Formula  Case  Method  Remark  Alloy formation energy referenced to the corresponding YCl and YF sheets [meV/atom]
Y8Cl7F  sheet  PBEsol  doubtful: it includes the strain energy of another functional's geometry  -3.881